First-principles data

Calculations on half-Heusler LuNiBi (space group #216) with SevenNet-l3i5 (machine-learned potential) yield a volume of 21.9 Å³ per atom.